Q: What does r2SCAN meta-GGA give for a GaZnLi2(110) slab (P-43m)?
A: The E_surf is 0.87 J m-2.

Task: estimate the DFT (PBEsol) result for the (11-22) surface of MoZn2 (P63/mmc).
Answer: E_surf 2.08 J m-2

Task: estimate the r2SCAN meta-GGA result for the (0001) surface of TaNb2Mo3 (P-3m1).
Answer: E_surf 3.08 J m-2

Q: What does r2SCAN meta-GGA give for the (11-1) surface of Hf2Zr2Os2PdPtSb4 (C2) (remark: may be polar)?
A: The E_surf is 1.76 J m-2.

Task: estimate the r2SCAN meta-GGA result for an Ir3AuO8(001) slab (Cmmm).
Answer: E_surf 1.36 J m-2

Q: What does r2SCAN meta-GGA give for an Al6Ba3Si2O16(110) slab (C2)?
A: The E_surf is 1.32 J m-2.

Q: What does r2SCAN meta-GGA give for a disodium dimolybdate(021) slab (C2/m)?
A: The E_surf is 0.30 J m-2.

Task: estimate the r²SCAN+rVV10 result for an In6Cu3TlGeSe13(01-12) slab (R3) (remark: may be polar).
Answer: E_surf 0.52 J m-2

Task: estimate the r²SCAN+rVV10 result for the (110) surface of Hg2GeSe4 (I-42m).
Answer: E_surf 0.41 J m-2

Q: What does DFT (PBEsol) give for a Bi3CuLa5(0001) slab (P6_3/mcm)?
A: The E_surf is 0.87 J m-2.

Q: What does r2SCAN meta-GGA give for a Cd2Te3O8(111) slab (C2/c)?
A: The E_surf is 0.38 J m-2.

Task: estimate the r2SCAN meta-GGA result for the (001) surface of NaZnSb (Pbca).
Answer: E_surf 0.37 J m-2

Task: estimate the r2SCAN meta-GGA result for a RhCoP(110) slab (F-43m) (no spin).
Answer: E_surf 1.97 J m-2

Q: What does r²SCAN+U give for a NiTiB2O6(10-14) slab (R-3)?
A: The E_surf is 0.97 J m-2.

Task: estimate the DFT (PBEsol) result for a Mo3Ta3N4(001) slab (Amm2).
Answer: E_surf 1.48 J m-2

Q: What does r2SCAN meta-GGA give for an AlGa2Pt2(01-11) slab (P-3m1)?
A: The E_surf is 1.07 J m-2.

Task: estimate the r2SCAN meta-GGA result for a ZnAg4Ba(30-31) slab (P-6m2).
Answer: E_surf 0.76 J m-2

Task: estimate the r2SCAN meta-GGA result for the (100) surface of Cu2AuVSe4 (P-42c) (remark: may be polar).
Answer: E_surf 0.51 J m-2

Task: estimate the r2SCAN meta-GGA result for a GaRbCs2OS2(001) slab (P2_1/c) (remark: perhaps lowered by a distortion).
Answer: E_surf 0.27 J m-2

Task: estimate the r2SCAN meta-GGA result for the (111) surface of MgGeN2 (I-42d) (remark: may be polar).
Answer: E_surf 2.33 J m-2

Task: estimate the DFT (PBEsol) result for an α-zinc orthosilicate(01-12) slab.
Answer: E_surf 1.21 J m-2

Q: What does r2SCAN meta-GGA give for a NiHoC2(100) slab (Amm2) (no spin)?
A: The E_surf is 1.94 J m-2.

Q: What does r2SCAN meta-GGA give for the (021) surface of TiTaO4 (Pmn21)?
A: The E_surf is 1.05 J m-2.

Task: estimate the r2SCAN meta-GGA result for a CrVB2(013) slab (Amm2) (no spin).
Answer: E_surf 3.59 J m-2

Task: estimate the r²SCAN+rVV10 result for a Ga2TlKTe3(10-1) slab (P2/m).
Answer: E_surf 0.33 J m-2

Q: What does r2SCAN meta-GGA give for the (10-14) surface of YTh4N5 (R-3m)?
A: The E_surf is 1.45 J m-2.

Task: estimate the r2SCAN meta-GGA result for an IrPTe(110) slab (P2_13).
Answer: E_surf 1.48 J m-2

Task: estimate the r2SCAN meta-GGA result for a SnCs2H6(331) slab (Fm-3m).
Answer: E_surf 0.11 J m-2

Task: estimate the r2SCAN meta-GGA result for the (101) surface of G-La2Si2O7 (P21/c) (remark: perhaps lowered by a distortion).
Answer: E_surf 0.82 J m-2

Q: What does r2SCAN meta-GGA give for an YLiGe2Se4(001) slab (Cm)?
A: The E_surf is 0.44 J m-2.

Q: What does r²SCAN+rVV10 give for a ZrBiYO4Cl2(105) slab (I4mm)?
A: The E_surf is 0.89 J m-2.

Q: What does r2SCAN meta-GGA give for an YDS(110) slab (Fd-3m) (remark: may be polar)?
A: The E_surf is 1.52 J m-2.